| compound | space group | case | functional | remark | mean electron mass [electron masses] | experimental value |
|---|---|---|---|---|---|---|
| Nb2VTaO10 | No. 8 | - | GGA-PBEsol | doubtful | 0.59 | - |
| ZnHgS2 | No. 8 | -3% uniaxial strain along [010] | GGA-PBEsol | - | 0.07 | - |
| Si3N2O3 | No. 36 | on the lattice of Ge3N2O3 | GGA-PBEsol | - | 0.47 | - |
| NaCa2LaTi4O12 | P-42m | +1.6% biaxial strain in the (100) plane, other dimensions held | rev-vdW-DF2 | - | 0.70 | - |
| Hf2SrBaO6 | No. 123 | - | GGA-PBEsol | - | 0.46 | - |
| In2Ga2As3Sb | Pm | - | mBJ | - | 0.05 | - |
| ScInCu2O4 | No. 164 | -0.75% biaxial strain in the (11-20) plane | GGA-PBE | - | 0.49 | - |
| GeSiO4 | No. 4 | +1.5% uniaxial strain along [100] | GGA-PBEsol | - | 0.57 | - |
| Sc5BiSe2Te7 | - | two-dimensional (2D) nanosheet | LAK | - | 0.62 | - |
| Zr2PbBaO6 | No. 225 | - | GGA-PBEsol | - | 0.37 | - |
| CrLiO2 | No. 12 | - | GGA-PBEsol | doubtful | 1.58 | - |
| Sn2YCsO6 | No. 123 | - | GGA-PBE | - | 0.17 | - |
| HgZn5S4Se2 | Cm | - | PBE+D3 | - | 0.13 | - |
| gamma-CuI | F-43m | -2% biaxial strain in the (111) plane | GGA-PBE | - | 0.15 | unstrained CuI (γ, zincblende, F-43m): electron mass 0.3 m_e |
| ZrHf3O8 | No. 221 | - | DFT-LDA | - | 0.83 | - |
| LaAs2FeO6 | No. 160 | - | GGA-PBEsol | doubtful | 3.18 | - |